Computed values

## Ca4MnO5 (space group R-3m, No. 166)
r2SCAN results
magnetic moment: 0.0 μB/atom

## Hf3SnO8 (space group P1, No. 1)
r2SCANh results
magnetic moment: 0.0 μB/atom

## CdIn4As4Se (space group Cm)
r2SCAN+rVV10 results
magnetic moment: 0.0 μB/atom

## Na2MgTl (space group P63/mmc)
r2SCAN results
magnetic moment: 0.1 μB/atom

## ThPtAl6 (space group P4/mmm, No. 123)
r2SCAN results
magnetic moment: 0.0 μB/atom

## InSbS3 (space group P21/m, No. 11)
r2SCAN+rVV10 results
magnetic moment: 0.0 μB/atom

## Bi3NbO8 (space group Pc, No. 7)
r2SCAN+rVV10 results
magnetic moment: 0.0 μB/atom

## InGaTe (space group P3m1, No. 156)
HSE06 results
magnetic moment: 0.0 μB/atom

## GeV4Se8 (space group I-4m2)
r2SCAN results
magnetic moment: 0.6 μB/atom

## M-type LuTaO4
r2SCAN results
magnetic moment: 0.0 μB/atom

## Sr3Sc4O9 (space group R32, No. 155)
r2SCAN results
magnetic moment: 0.0 μB/atom

## Na2MgSn2S6 (space group C2/m)
HSE06 results
magnetic moment: 0.0 μB/atom